First-principles data

DFT-r2SCAN run on La4PdS7 (space group C2/m) finished: C46 = -10.0 GPa
DFT-r2SCAN run on Cr₅V (space group Cmmm, no. 65) finished: C44 = 82.7 GPa, C55 = 86.2 GPa, C66 = 126 GPa